First-principles data

According to r2SCAN+rVV10 shifted to the HSE06 gap, TiTeSe4 (Imma) has an index of refraction along a at a wavelength of 589 nm of 3.89, a n (E ∥ b, λ = 589 nm) of 3.81 and a RI at 589 nm (along c) of 2.92. According to r2SCAN+U shifted to the HSE06 gap, Na3MnCr3O8 (R-3m) has an ordinary refractive index at 589 nm of 2.18 and a RI at 589 nm (along c) of 1.92. At the r2SCAN+rVV10 shifted to the HSE06 gap level, BaZn2As2 (Fddd) shows an index of refraction along a at a wavelength of 589 nm of 4.49, a n (E ∥ b, λ = 589 nm) of 4.26 and a RI at 589 nm (along c) of 4.73. At the r2SCAN shifted to the HSE06 gap level, PaSiO4F (C2/m) shows an index of refraction along a at a wavelength of 589 nm of 1.83, a n(589 nm, E ⊥ ab) of 1.85 and a n (E ∥ b, λ = 589 nm) of 1.85. At the r2SCAN+U shifted to the HSE06 gap level, Co2FeSnO6 (R3) shows an ordinary refractive index at 589 nm of 2.40 and a RI at 589 nm (along c) of 2.35. According to r2SCAN shifted to the HSE06 gap, BaNd2In2O7 (P42/mnm) has an ordinary refractive index at 589 nm of 2.04 and a RI at 589 nm (along c) of 2.06. At the r2SCAN+rVV10 shifted to the HSE06 gap level, KBaBi (P6_3/mmc) shows an ordinary refractive index at 589 nm of 3.76 and a RI at 589 nm (along c) of 3.73. At the r2SCAN shifted to the HSE06 gap level, ZnGe2F6 (C2/c) shows a RI at 589 nm (14° from the c axis) of 1.65, a n (E ∥ b, λ = 589 nm) of 1.68 and a refractive index at 589 nm for light polarized at 28° to a of 1.72. At the r2SCAN shifted to the HSE06 gap level, Na2AgCuF6 (P2_1/c) shows a n (E ∥ b, λ = 589 nm) of 0.37, a refractive index at 589 nm for light polarized at 15° to a of 0.57 and a RI at 589 nm (19° from the c axis) of 0.93. According to r2SCAN+U shifted to the HSE06 gap, Fe4OF6 (P4_2/nmc) has an ordinary refractive index at 589 nm of 1.70 and a RI at 589 nm (along c) of 1.67. At the r2SCAN shifted to the HSE06 gap level, K3CaPu2O9 (P-3m1) shows an ordinary refractive index at 589 nm of 2.26 and a RI at 589 nm (along c) of 2.27. According to r2SCAN shifted to the HSE06 gap, Na2AgPdO4 (P2/m) has a refractive index at 589 nm for light polarized at 21° to a of 2.27, a RI at 589 nm (49° from the c axis) of 4.03 and a n (E ∥ b, λ = 589 nm) of 6.00.